DFT results

[r2SCAN] HfTi2VO8 (P2, monoclinic), (010) biaxial strain, ε = +1.6%: net magnetic moment μ = 0.08 μ_B/atom